Calculated properties

Compound & Symmetry & Method & Result \\
\hline
ScIrSb & F-43m & r2SCAN & mass density 9.49 g cm⁻³; E$_{hull}$ (compound itself excluded from the hull) -81 meV per atom; E$_{coh}$ 5.54 eV atom⁻¹; DOS at E$_F$ 0.82 per eV per atom \\
NO$_3$PSi & P1 & r2SCAN & mass density 2.47 g cm⁻³; E$_{hull}$ (compound itself excluded from the hull) 57 meV per atom; E$_{coh}$ 5.66 eV atom⁻¹ \\
ordered W$_{0.5}$Mo$_{0.5}$Se$_{1.5}$S$_{0.5}$ & Pmn2$_1$ & r²SCAN+rVV10 & mass density 7.58 g cm⁻³; E$_{coh}$ 5.01 eV atom⁻¹ \\
P$_8$PbZn & P4/nmm & r2SCAN & mass density 3.85 g cm⁻³; E$_{hull}$ (compound itself excluded from the hull) 34 meV per atom; E$_{coh}$ 3.24 eV atom⁻¹ \\